Simulation summary

* CoPtNiSi3 in R3m: r²SCAN (remark: without LO-TO splitting) ω_max(Γ) 380 1/cm
* Ca3Sn2Cu2As4 in #164: PET-OMAD-S (machine-learned potential) bulk elastic modulus 47 GPa
* CuGeSbTe in #160, at the lattice parameters of CuGeAsTe: HSE (remark: without LO-TO splitting) ω_max(Γ) 284 1/cm
* Hg2SnPbP4 in I-4: r²SCAN ρ 6.732 g/cc, ⟨d_NN⟩ 2.554 angstrom, lattice parameter a 5.959 angstrom, lattice parameter c 11.82 angstrom, ⟨d⟩ from the Pb site to its 4 NNs 2.629 angstrom
* MgCd2Ge3As6 in #5: HSE12s calculated bandgap energy 0.00 eV
* Nb4B2SnSe in #187: GGA-PBEsol density of states within about 0.2 eV of the Fermi energy 0.399 states/eV per atom, Voigt–Reuss–Hill shear modulus 98.55 GPa, E_VRH 248.2 GPa, C11 271.1 GPa, C12 87.36 GPa, C13 141.1 GPa
* PdZn5 in #189: BEEF-vdW calculated bandgap energy 0.00 eV
* LaLuH4 in #123, superlattice with 1/1 periodicity: PET-OMat-S (machine-learned potential) V/N 12.6 Å³ per atom
* ZnC4H4Se4 in C2: r²SCAN avg. 1NN shell distance (Se site) 1.829 angstrom
* Ge4SF6 in #146, at p = 6 GPa: HSE06+D3(BJ) (remark: doubtful: it relaxed to a cell whose proportions differ from the given one's by over 8%) calculated min. direct gap 3.989 eV
* VTi2W3 in #123: rev-vdW-DF2 density of states within about 0.2 eV of the Fermi energy 1.413 states/eV per atom
* ZrPtSi in Pnma: GGA-PBEsol Voigt–Reuss–Hill shear modulus 110.3 GPa, E_VRH 279.6 GPa, ν (Hill average) 0.267, longitudinal sound speed in the polycrystalline material 5.663 km/s, transverse elastic wave velocity in the polycrystal 3.192 km/s, elastic Debye temperature θ_D 418.9 K
* Pb2LaNbO6 in #87, at the lattice parameters of Ba2LaNbO6: MN12-SX calculated bandgap energy 2.78 eV
* ScAsO3 in #160: TM formation energy from the elements -2.42 eV per atom
* MgPbBr4 in #10: vdW-DF-cx+U calculated bandgap energy 2.88 eV
* ordered AlAs0.5Sb0.5 in #122, (001) biaxial strain, ε = +2.4%: GGA-PBEsol (remark: without LO-TO splitting) ω_max(Γ) 344 1/cm
* Ge3S4Se2 in #12: SG4 density of states within about 0.2 eV of the Fermi energy 0.081 states/eV per atom
* ordered In0.5Ga0.5S in #160: PET-OMat-S+D3(BJ) (machine-learned potential) min. optical phonon freq. at Γ (imag. as negative) 25.97 1/cm
* ScVF6 in #225: GGA-PBEsol density of states within about 0.4 eV of the Fermi energy 0.487 states/eV per atom, spin polarization P close to the Fermi level 100 %, Voigt–Reuss–Hill shear modulus 46.36 GPa, E_VRH 121.3 GPa, ω_max(Γ) of the simulation cell 641.1 1/cm, largest local spin magnetic moment μ_spin 1.587 μB
* Mg2SnGeN4 in Pmn21, -1% uniaxial strain along [100]: HSE V/N 12.6 Å³ per atom
* Ti2Si3C5 in #160: DFT-LDA (remark: doubtful: it includes the strain energy of another functional's geometry) formation energy from the elements -0.14 eV per atom
* Al4N3As in R-3m: SOGGA density of states within about 0.2 eV of the Fermi energy 0.145 states/eV per atom
* Ti2CoAl3 in R-3m, at 2 GPa: r²SCAN density of states within about 0.2 eV of the Fermi energy 0.840 states/eV per atom
* Mn3FeRu2Ni3Ga3 in #44: GGA-PBEsol bulk elastic modulus 210 GPa